Calculations on Y3Al4Si2 (space group P-62m, hexagonal) with r2SCAN yield a wavelength (dip in reflectance) of 410 nm and a reflectance (dip in reflectance) of 56 %.

With r2SCAN, we obtain for NiAuZn6 (space group C2/m, monoclinic) a wavelength (dip in reflectance) of 550 nm and a reflectance (dip in reflectance) of 58 %.

With r2SCAN, we obtain for Ba2CuAu3Ge4 (space group P-4m2) a wavelength (dip in reflectance) of 500 nm and a reflectance (dip in reflectance) of 39 %.

With r2SCAN, we obtain for Y4RhS3 (space group Cmmm, orthorhombic) a wavelength (dip in reflectance) of 670 nm and a reflectance (dip in reflectance) of 25 %.

Calculations on La2Pd4InSn (space group P-3m1) with r2SCAN yield a wavelength (dip in reflectance) of 550 nm and a reflectance (dip in reflectance) of 31 %.

Calculations on Mg5Ag6Au (space group Immm, orthorhombic) with r2SCAN yield a wavelength (dip in reflectance) of 540 nm and a reflectance (dip in reflectance) of 64 %.

With r2SCAN, we obtain for Sc6CN2 (space group C2/m, monoclinic) a wavelength (dip in reflectance) of 460 nm and a reflectance (dip in reflectance) of 25 %.

Calculations on G-phase Ti6Ni16Ge7 with r2SCAN yield a wavelength (dip in reflectance) of 470 nm and a reflectance (dip in reflectance) of 52 %.

With r2SCAN, we obtain for MgRh2Ga3 (space group Cmmm, orthorhombic) a wavelength (dip in reflectance) of 460 nm and a reflectance (dip in reflectance) of 29 %.

Calculations on Ti4Sb2AsP (space group P-3m1, trigonal) with r2SCAN yield a wavelength (dip in reflectance) of 620 nm and a reflectance (dip in reflectance) of 45 %.

Calculations on RuZn3 (space group I4/mmm) with r2SCAN yield a wavelength (dip in reflectance) of 460 nm and a reflectance (dip in reflectance) of 41 %.

Calculations on Sr3Cd8Ge4 (space group I4/mmm, tetragonal) with r2SCAN yield a wavelength (dip in reflectance) of 390 nm and a reflectance (dip in reflectance) of 53 %.

Calculations on SrMgAgIn2 (space group Imm2) with r2SCAN yield a wavelength (dip in reflectance) of 420 nm and a reflectance (dip in reflectance) of 51 %.

With r2SCAN, we obtain for NbNiZn (space group Pmma, orthorhombic) a wavelength (dip in reflectance) of 520 nm and a reflectance (dip in reflectance) of 58 %.

Calculations on YPt2Al (space group P6_3/mmc, hexagonal) with r2SCAN yield a wavelength (dip in reflectance) of 400 nm and a reflectance (dip in reflectance) of 40 %.

Calculations on Ti3Ni2Al3 (space group P-62m, hexagonal) with r2SCAN yield a wavelength (dip in reflectance) of 390 nm and a reflectance (dip in reflectance) of 45 %.

Calculations on MgHf3Mn2 (space group P4/mmm, tetragonal) with r2SCAN yield a wavelength (dip in reflectance) of 480 nm and a reflectance (dip in reflectance) of 51 %.

With r2SCAN, we obtain for NbCoRuGa (space group F-43m) a wavelength (dip in reflectance) of 630 nm and a reflectance (dip in reflectance) of 47 %.

With r2SCAN+rVV10, we obtain for La5AsS4 (space group I4/mmm, tetragonal) a wavelength (dip in reflectance) of 570 nm and a reflectance (dip in reflectance) of 15 %.

With r2SCAN, we obtain for Mg6Ga2N (space group Fm-3m) a wavelength (dip in reflectance) of 620 nm and a reflectance (dip in reflectance) of 48 %.

With r2SCAN, we obtain for ZrTi5Co4 (space group P4/mmm) a wavelength (dip in reflectance) of 610 nm and a reflectance (dip in reflectance) of 50 %.

With r2SCAN, we obtain for Li2RhAl (space group F-43m) a wavelength (dip in reflectance) of 700 nm and a reflectance (dip in reflectance) of 63 %.

Calculations on Ca3Y4S8 (space group C2/m, monoclinic) with r2SCAN yield a wavelength (dip in reflectance) of 670 nm and a reflectance (dip in reflectance) of 3 %.

Calculations on ScZn2Ga (space group P4/mmm, tetragonal) with r2SCAN yield a wavelength (dip in reflectance) of 660 nm and a reflectance (dip in reflectance) of 50 %.